[r²SCAN] Na₂Li₂TcO₄ [C2/m, No. 12]: mean Bader basin volume (Na) = 8.8 Å³, mean Bader basin volume (Li) = 2.9 Å³, mean Bader basin volume (Tc) = 11.1 Å³, mean Bader basin volume (O) = 16.5 Å³
[HSE06] Ce₃NbO₄S₃ [Pbam, No. 55]: computed least direct gap = 2.78 eV
[HSE06] PrCdSbO [P4/nmm, No. 129] (remark: 4f levels left out): computed least direct gap = 1.69 eV, computed band gap with spin-orbit coupling = 0.97 eV, computed least direct gap with spin-orbit coupling = 1.48 eV
[r²SCAN] Sc₄GeAs₂S [P2/m, No. 10]: resistivity times mean free path along worst axis = 62.3 ×10⁻¹⁶ Ω m²
[HSE06] MgHf(SO₄)₃ [R3c, No. 161]: computed least direct gap = 6.73 eV, computed band gap with spin-orbit coupling = 6.67 eV, computed least direct gap with spin-orbit coupling = 6.67 eV
[r²SCAN] CsHg3F9 [P6/mmm]: width of hyperbolic range = 0.51 eV, mean interband ε2 from 800 to 2500 nm = 2.3
[r2SCAN+U] LiCu₂BP₂O₈(OH)₂ [P2₁2₁2₁, No. 19]: energy above hull = 0.0 meV/atom, density = 3.33 g/cm³; vs measured: LiCu2BP2O8(OH)2 (monoclinic): density 3.528 g/cm³ (single crystal, X-ray density)
[r2SCAN+rVV10] holmium monoantimonide [Fm-3m, No. 225]: unscreened plasma energy of free electrons = 2.45 eV, lowest plasmon = 15.47 eV, sunlight absorbed by an opaque piece = 60 %, daylight through a 10 nm film = 36 %, mean interband ε2 from 800 to 2500 nm = 9.0
[r2SCAN shifted to the HSE06 gap] K₃Ba₂PaO₆ [C2/m, No. 12]: refractive index at long wavelengths = 1.79, electronic permittivity = 3.22, refractive index at 589 nm = 1.82, birefringence at long wavelengths = 0.057, birefringence at 589 nm = 0.062, Abbe number = 38
[r²SCAN] NiAuAl4 [P4/mmm]: permittivity at 633 nm (ε1) = -8.3, permittivity at 633 nm (ε2) = 4.2
[r2SCAN+U] LiTiSi₂O₆ clinopyroxene [C2/c, No. 15]: elastic constant (C46) = 2.8 GPa
[r2SCAN+U] MnIrO₄ [I4₁md, No. 109]: mean Bader charge (Mn) = 2.00 e, mean Bader charge (Ir) = 1.95 e, mean Bader charge (O) = -0.99 e